First-principles data

Task: estimate the rev-vdW-DF2 result for one sulfur atom incorporated on the silicon sublattice of TiSi at 3.4 Å below the Si/Ti-terminated (210) face (axes b < c < a) (remark: this method missed its lab check on pure metals).
Answer: E_sub (S from H2S(g) − H2(g), Si to Si(s)) -0.13 eV and ΔE_seg (this site minus the equivalent site at 5.0 Å depth) -0.10 eV

Q: What does rev-vdW-DF2 give for Pd in place of one Si atom 5.1 Å below the Si-terminated C49-TiSi2(021) surface (axes a < c < b) (remark: this method missed its lab check on pure metals; the real surface would probably be partly covered by its own adatoms)?
A: The substitution energy E_sub (Pd on the Si site, elemental solid reference states) is 0.07 eV.

Q: What does r²SCAN+rVV10 on rescaled rev-vdW-DF2 geometries give for substitutional Sc at a top-layer Si site of the Si-terminated tetragonal MoSi2(112) surface (remark: the same calculation in rev-vdW-DF2 missed its lab check on pure metals)?
A: The substitution energy E_sub (Sc on the Si site, elemental solid reference states) is -1.12 eV and the ΔE_seg (this site minus the equivalent site at 4.4 Å depth) is -2.03 eV.

Task: estimate the RPBE on rescaled rev-vdW-DF2 geometries result for Sb in place of one Ru atom 0.3 Å below the Ru(10-11) surface (remark: the same calculation in rev-vdW-DF2 missed its lab check on pure metals).
Answer: E_form(Sb_Ru) with respect to SbH3(g) − 3/2 H2(g) and solid Ru -2.43 eV and ΔE_seg (this site minus the equivalent site at 4.4 Å depth) -2.32 eV